HSE predicts that P2-NaCoO2 (space group P63/mmc) has a calculated smallest valence-to-conduction band separation at the same k-point of 4.15 eV and a calculated energy gap including spin-orbit interaction of 4.04 eV. HSE gives C6H10BaNiO11 (space group Cc) a calculated smallest valence-to-conduction band separation at the same k-point of 5.88 eV. HSE gives Sr2ZrTe4 (space group Pbam) a calculated smallest valence-to-conduction band separation at the same k-point of 0.85 eV, a calculated energy gap including spin-orbit interaction of 0.65 eV and a calculated lowest direct bandgap including spin-orbit interaction of 0.65 eV. GW (G0W0 from r²SCAN) gives Mg2HgSe3 (space group Cc, No. 9) a calculated smallest valence-to-conduction band separation at the same k-point of 2.69 eV, a QP renormalization factor Z_VBM of 0.77, a quasiparticle renormalization factor Z at the CBM of 0.80, a calculated energy gap including spin-orbit interaction of 2.60 eV and a calculated lowest direct bandgap including spin-orbit interaction of 2.60 eV. HSE predicts that Sr2Sn(Se4)(OH)6·6H2O (space group P-1, No. 2) has a calculated smallest valence-to-conduction band separation at the same k-point of 1.57 eV, a calculated energy gap including spin-orbit interaction of 1.46 eV and a calculated lowest direct bandgap including spin-orbit interaction of 1.56 eV. HSE predicts that SrSn3Se4 (space group Cmmm, No. 65) has a calculated smallest valence-to-conduction band separation at the same k-point of 0.06 eV and a calculated energy gap including spin-orbit interaction of 0.00 eV. HSE gives SmYbS3 (space group Cmcm) (remark: 4f levels left out) a calculated smallest valence-to-conduction band separation at the same k-point of 1.75 eV. HSE predicts that GeSi3O8 (space group P3221) has a calculated smallest valence-to-conduction band separation at the same k-point of 7.03 eV and a calculated energy gap including spin-orbit interaction of 6.97 eV.